Simulation summary

orthorhombic As4 Sr3 (Fdd2) was studied in DFT-PBEsol, where its calculated band gap equals 0.53 eV.
MgZn3O4 (P3m1) (+2% biaxial strain in the (0001) plane) was studied in DFT-r2SCAN, where its lattice constant a equals 3.316 Å, its lattice constant c equals 10.12 Å, its density equals 4.899 g/cm³, its mean distance to the nearest neighbour equals 1.987 Å, its shortest distance from Zn to its first shell of neighbours equals 1.988 Å and its longest distance from Zn to its first shell of neighbours equals 2.005 Å.
PbTiCSn (Pmm2) (at 1 GPa) was studied in DFT-PBEsol (remark: doubtful), where its mean Fermi velocity equals 3.969 10⁵ m/s.
hexagonal ordered FeSn0.5Si0.5 (P-6m2) (under an applied pressure of 6 GPa) was studied in DFT-PBEsol, where its volume equals 14.2 Å³/atom.
thortveitite-type Cd2As2O7 (-1.2% [001] uniaxial strain) was studied in DFT-PBEsol, where its energy relative to the unstrained cell equals 0.448 meV/atom and its uniaxial stress, positive in tension equals -0.762 GPa.
Within DFT-PBEsol, rhombohedral Al1 Bi1 Fe2 O6 (R3) is found to have a volume of 10.5 Å³/atom.
monoclinic C1 N1 Ti2 V2 (C2/m) (+1% (001) biaxial strain) was studied in DFT-r2SCAN, where its volume equals 11.9 Å³/atom.
tetragonal Se5 Ta1 V1 (I4mm) was studied in TPSS, where its net moment equals 0.13 μB/atom.
trigonal C6 Nb1 Si5 (P3m1) was studied in DFT-r2SCAN (remark: doubtful: it includes the strain energy of another functional's geometry), where its energy of formation equals -0.18 eV/atom.
Within DFT-HSE06, tetragonal Bi1 O6 Pb2 V1 (P4/mmm) (remark: not the ground state) is found to have a largest spin moment on one atom of 0.773 μB.
Within PET-OMAD-S+D3(BJ) (machine-learned potential), monoclinic ordered Sn0.5Si0.5S2 (P2/m) is found to have a shear modulus (Hill average) of 29.48 GPa, a Young's modulus (Hill average) of 73.47 GPa and a Poisson's ratio (Hill average) of 0.246.
IrCu2Al (Cmmm) was studied in DFT (LDA), where its density of states within about 0.2 eV of the Fermi level equals 0.569 states/eV per atom and its mean Fermi velocity equals 4.125 10⁵ m/s.
In4N3P (Pmm2) was studied in DFT-r2SCAN, where its density equals 6.221 g/cm³, its mean distance to the nearest neighbour equals 2.222 Å, its lattice constant a equals 3.690 Å, its lattice constant b equals 7.450 Å, its lattice constant c equals 5.168 Å and its mean distance from the P site to its 4 nearest neighbours equals 2.482 Å.
Within DFT-r2SCAN, hexagonal Ba2 Bi2 Mn2 O1 (P6_3/mmc) (remark: not the ground state) is found to have an energy of formation of -1.24 eV/atom.
monoclinic O4 Si1 Ti1 (P2) (+2% (010) biaxial strain) was studied in DFT-PBE, where its volume equals 17.2 Å³/atom.
Within DFT (LDA), trigonal As4 Cr3 Ni1 (P-3m1) is found to have a net moment of 1.03 μB/atom.